DFT results

clean W(110) surface, tetrakis(dimethylamido)hafnium adsorbed on a full inhibitor layer of butylphosphonic acid (bound by BuPO3H2 → PC4H10O3* + ½ H2; 5.4 per nm²), 1.48 nm² cell
functional: r²SCAN+rVV10
minimum Hf(molecule)–H(inhibitor) distance: 3.14 Å
height of the precursor's Hf relative to the undisturbed layer's topmost non-H atom: 3.0 Å
net Bader charge on the adsorbed molecule: 0.02 e